Computed values

- Mn adatom on freestanding perfect graphene, biaxially stretched by 2%, transition-state structure for through-plane migration across the sheet: r²SCAN+rVV10 out-of-plane distance from the centre plane of the sheet 0.14 angstrom, Bader charge of Mn 1.22 e, Hirshfeld spin population of Mn, N↑ − N↓ 2.68 μB, total spin moment of the cell 3 μB, shortest Mn-C distance 1.80 angstrom, structural deformation energy of the sheet 11.58 eV
- individual C atom on a defect-free, free-standing trigonal prismatic (1H) WS₂ monolayer, in the landing configuration: r²SCAN+rVV10 out-of-plane distance from the sheet's midplane 3.25 angstrom, Bader charge on C -0.23 e, magnetic moment in the PAW sphere of C 0.72 μB, minimum guest-to-sheet carbon–sulfur distance r_min 1.71 angstrom, largest shift in position of a sheet atom 0.03 angstrom, M_tot (spin) 2 μB
- free-standing monolayer 1H-MoS₂ with three empty S columns encircling one ring and one adsorbed Ga atom, in its adsorbed configuration: r²SCAN+rVV10 (remark: this method missed its lab check) out-of-plane distance from the centre plane of the sheet 2.14 angstrom
- one Cr atom on free-standing pristine monolayer 1H-WSe2, at 4% biaxial tension, where it lands: r²SCAN+rVV10 (remark: this method missed its lab check) out-of-plane distance from the centre plane of the sheet 2.98 angstrom
- single Ta atom on free-standing ML 1H-MoSe₂ with a pair of nearest-neighbour vacant Se columns, at its energetically most favourable site: r²SCAN+rVV10 (remark: at its deepest site the atom has taken the place of one Mo, which it pushed off) out-of-plane distance from the centre plane of the sheet 0.14 angstrom, Bader charge of Ta 1.31 e, Hirshfeld spin population of Ta, N↑ − N↓ 0.11 μB, total spin moment of the cell 1 μB, shortest Ta-Se distance 2.51 angstrom, shortest Ta-Mo distance 2.54 angstrom
- one Br atom on free-standing monolayer h-BN with a six-atom hole (one ring) whose 6 rim atoms each carry one H, where it lands: r²SCAN+rVV10 out-of-plane distance from the sheet's midplane 2.58 angstrom, Bader charge on Br -0.26 e, magnetic moment in the PAW sphere of Br 0.49 μB, minimum guest-to-sheet bromine–nitrogen distance r_min 2.66 angstrom, largest shift in position of a sheet atom 0.30 angstrom, M_tot (spin) 1 μB
- one F atom on free-standing monolayer h-BN with a six-atom hole (one ring), at the transition state for passing through: r²SCAN+rVV10 (remark: the top is no saddle, but the path's highest minimum) out-of-plane distance from the sheet's midplane 0.12 angstrom, Bader charge on F -0.82 e, magnetic moment in the PAW sphere of F 0.05 μB, minimum guest-to-sheet fluorine–boron distance r_min 1.34 angstrom, largest shift in position of a sheet atom 0.32 angstrom, energy penalty for distortion of the host sheet 0.95 eV
- lone gallium adatom on suspended monolayer 1H-MoTe₂ with a molybdenum monovacancy, transition-state structure for through-plane migration across the sheet: r²SCAN+rVV10 (remark: the highest hop lies on one face, not in the crossing) out-of-plane distance from the centre plane of the sheet 3.94 angstrom, Bader charge of Ga 0.48 e, Hirshfeld spin population of Ga, N↑ − N↓ 0.07 μB, total spin moment of the cell 5 μB, shortest Ga-Te distance 2.85 angstrom, structural deformation energy of the sheet 0.24 eV